formula	system	functional	remark	result
reaction Cu(P(CH3)3)(Cp)* → Cu(P(CH3)3)* + (Cp)* on Al-terminated θ-CuAl2(001) precovered with 2.7 CH3CH(CH2)CH3 per nm²	slab cell with a surface area of 1.83 nm²	harmonic transition-state theory on RPBE//rev-vdW-DF2	the surface itself rearranges; a bond is so stretched that an adsorbate may be little more than its pieces; the layer rearranges into a higher form than its reference, and a lower one may exist; the saddle has no imaginary mode on a rigid slab; the search may have missed a lower arrangement of the layer; may be too fast, as any rise to the separated fragments isn't counted; the reactant is unbound in this method, so this means little	log10 k_fwd (s⁻¹) at 200 °C 10.5; log10 k_fwd (s⁻¹) at 300 °C 10.8; log10 k_fwd (s⁻¹) at 400 °C 11.1
Si₂Cl₆* → SiCl₂SiCl₃* + Cl* over Si-terminated tetragonal MoSi₂(112) in the presence of 1.8 C₆H₆ per nm²	slab cell with a surface area of 1.65 nm²	harmonic transition-state theory on rev-vdW-DF2	this method missed its lab check on clean surfaces' barriers; may be too fast, as any rise to the separated fragments isn't counted	log10 k_fwd (s⁻¹) at 200 °C 5.7; log10 k_fwd (s⁻¹) at 300 °C 6.8; log10 k_fwd (s⁻¹) at 400 °C 7.6; log10(reaction probability per collision from the gas) at 300 °C, site blocking by the layer ignored -4.1
the reaction Hf(CH3O)(MeCp)2(CH3)(NH3)* → Hf(CH3O)(MeCp)2(CH3)(NH2)* + H* on Hf/N-terminated HfN(100)	-	harmonic transition-state theory on RPBE//rev-vdW-DF2	the barrier may be too low, as DFT didn't follow the whole path; the barrier may be far too high, as the path may not begin at the reactant's lowest pose	log10 k_fwd (s⁻¹) at 200 °C 1.5; log10 k_fwd (s⁻¹) at 300 °C 3.6; log10 k_fwd (s⁻¹) at 400 °C 5.1; base-10 logarithm of the per-site reverse rate constant in s⁻¹ at 300 °C and unit coverages -7.3
reaction Ru(Me-amd)2(CO)2* → Ru(Me-amd)(CO)2* + Me-amd* on Ru(10-15) precovered with 17.7 Si per nm²	1.69 nm² cell, Me-amd: N,N'-dimethylacetamidinate	harmonic transition-state theory on optB88-vdW//rev-vdW-DF2	the same calculation in rev-vdW-DF2 missed its lab check on clean surfaces' barriers; the surface itself rearranges; the layer is metastable; DFT didn't follow the whole path	log10 k_fwd (s⁻¹) at 200 °C 8.3; log10 k_fwd (s⁻¹) at 300 °C 8.9; log10 k_fwd (s⁻¹) at 400 °C 9.4; log10 of the reaction probability per incident gas molecule at 300 °C 0.0
the reaction Co(CO)3(NO)* → Co(CO)2(NO)* + CO* on Si-terminated CoSi2(111) precovered with 5.4 I per nm²	1.12 nm² cell	harmonic transition-state theory on rev-vdW-DF2	this method missed its lab check on clean surfaces' barriers; DFT didn't follow the whole path; may be too fast, as any rise to the separated fragments isn't counted	log10 k_fwd (s⁻¹) at 200 °C 3.0; log10 k_fwd (s⁻¹) at 300 °C 4.2; log10 k_fwd (s⁻¹) at 400 °C 5.0; log10(reaction probability per collision from the gas) at 300 °C, site blocking by the layer ignored -10.3
conversion of surface-bound cyclo[CH(O)CHCH₂CH₂CHCH] to cyclo[CH(O)CHCHCH₂CHCH] by O adatoms, with OH* as co-product, on Ir(100)	-	harmonic transition-state theory on optB88-vdW//rev-vdW-DF2	the same calculation in rev-vdW-DF2 missed its lab check on barriers	log10 of the forward rate constant in s⁻¹ at 200 °C, per site at unit coverages 2.0; log10 of the forward rate constant in s⁻¹ at 300 °C, per site at unit coverages 3.9; log10 of the forward rate constant in s⁻¹ at 400 °C, per site at unit coverages 5.2; base-10 logarithm of the per-site reverse rate constant in s⁻¹ at 300 °C and unit coverages -0.4
surface reaction CH₃C(CH)O* + O* ⟶ CH₃C(C)O* + OH* on the Pt(111) slab	-	harmonic transition-state theory on r2SCAN+rVV10//rev-vdW-DF2	the same calculation in rev-vdW-DF2 missed its lab check on barriers; a lower path, on which other bonds change too, may exist	log10 of the forward rate constant in s⁻¹ at 200 °C, per site at unit coverages -1.4; log10 of the forward rate constant in s⁻¹ at 300 °C, per site at unit coverages 1.2; log10 of the forward rate constant in s⁻¹ at 400 °C, per site at unit coverages 3.0; base-10 logarithm of the per-site reverse rate constant in s⁻¹ at 300 °C and unit coverages -0.6
the reaction MoBr* → Mo* + Br* on Mo(111)	-	harmonic transition-state theory on r2SCAN+rVV10//rev-vdW-DF2	the same calculation in rev-vdW-DF2 missed its lab check on barriers; only an estimate, as no saddle converged	log10 k_fwd (s⁻¹) at 200 °C 9.0; log10 k_fwd (s⁻¹) at 300 °C 9.6; log10 k_fwd (s⁻¹) at 400 °C 10.1; base-10 logarithm of the per-site reverse rate constant in s⁻¹ at 300 °C and unit coverages 9.5
the reaction CHCHCH* → CHCHC* + H* on Al-terminated NiAl(100)	-	harmonic transition-state theory on optB88-vdW//rev-vdW-DF2	the same calculation in rev-vdW-DF2 missed its lab check on barriers	log10 k_fwd (s⁻¹) at 200 °C -7.0; log10 k_fwd (s⁻¹) at 300 °C -3.5; log10 k_fwd (s⁻¹) at 400 °C -1.0; base-10 logarithm of the per-site reverse rate constant in s⁻¹ at 300 °C and unit coverages 3.9
reaction Al(hfac)(CH₃)* → Al(CH₃)* + hfac* on Rh(100)	hfac: hexafluoroacetylacetonate	harmonic transition-state theory on rev-vdW-DF2	this method missed its lab check on barriers	log10 k_fwd (s⁻¹) at 200 °C 2.0; log10 k_fwd (s⁻¹) at 300 °C 4.0; log10 k_fwd (s⁻¹) at 400 °C 5.4; base-10 logarithm of the per-site reverse rate constant in s⁻¹ at 300 °C and unit coverages 8.4
the reaction SiH3N(CH3)2* → SiH2N(CH3)2* + H* on Ni/Si-terminated NiSi(111) precovered with 2.6 PF3 per nm²	1.16 nm² cell	harmonic transition-state theory on r2SCAN+rVV10//rev-vdW-DF2	the same calculation in rev-vdW-DF2 missed its lab check on clean surfaces' barriers; the layer rearranges into a higher form than its reference, and a lower one may exist; an adsorbed state may be short-lived; the saddle has no imaginary mode on a rigid slab; may be too fast, as any rise to the separated fragments isn't counted	log10 k_fwd (s⁻¹) at 200 °C 8.5; log10 k_fwd (s⁻¹) at 300 °C 9.2; log10 k_fwd (s⁻¹) at 400 °C 9.8
reaction AlH(dmap)* → Al(dmap)* + H* on Al-terminated Ni2Al3(10-11)	dmap: 1-dimethylamino-2-propoxide	harmonic transition-state theory on rev-vdW-DF2	this method missed its lab check on barriers	log10 k_fwd (s⁻¹) at 200 °C 8.3; log10 k_fwd (s⁻¹) at 300 °C 9.2; log10 k_fwd (s⁻¹) at 400 °C 9.8; base-10 logarithm of the per-site reverse rate constant in s⁻¹ at 300 °C and unit coverages 8.7
reaction AlH(hfac)* → Al(hfac)* + H* on Cu(111)	hfac: hexafluoroacetylacetonate	harmonic transition-state theory on RPBE//rev-vdW-DF2	-	log10 k_fwd (s⁻¹) at 200 °C 13.0; log10 k_fwd (s⁻¹) at 300 °C 13.1; log10 k_fwd (s⁻¹) at 400 °C 13.1; base-10 logarithm of the per-site reverse rate constant in s⁻¹ at 300 °C and unit coverages 10.6
surface reaction Al(CH₃)Cl_ads → Al(CH₃)_ads + Cl_ads on RuAl(110), Al/Ru termination	-	harmonic transition-state theory on r2SCAN+rVV10//rev-vdW-DF2	the same calculation in rev-vdW-DF2 missed its lab check on barriers; the slab's lower magnetic state isn't used	log10 k_fwd (s⁻¹) at 200 °C 11.3; log10 k_fwd (s⁻¹) at 300 °C 11.5; log10 k_fwd (s⁻¹) at 400 °C 11.6; base-10 logarithm of the per-site reverse rate constant in s⁻¹ at 300 °C and unit coverages 10.6
reaction Zr(C2H5)Cp2Cl* → Zr(C2H4)Cp2Cl* + H* on Al-terminated D023-ZrAl3(110)	-	harmonic transition-state theory on optB88-vdW//rev-vdW-DF2	the same calculation in rev-vdW-DF2 missed its lab check on barriers	log10 k_fwd (s⁻¹) at 200 °C 3.1; log10 k_fwd (s⁻¹) at 300 °C 4.7; log10 k_fwd (s⁻¹) at 400 °C 5.8; base-10 logarithm of the per-site reverse rate constant in s⁻¹ at 300 °C and unit coverages 3.7
the reaction SiFI* → SiI* + F* on Si/Ti-terminated Ti5Si3(0001)	-	harmonic transition-state theory on RPBE//rev-vdW-DF2	the program warned about an electronic state; the barrier may be too low, as DFT didn't follow the whole path	log10 k_fwd (s⁻¹) at 200 °C 10.1; log10 k_fwd (s⁻¹) at 300 °C 10.6; log10 k_fwd (s⁻¹) at 400 °C 11.0; base-10 logarithm of the per-site reverse rate constant in s⁻¹ at 300 °C and unit coverages 5.3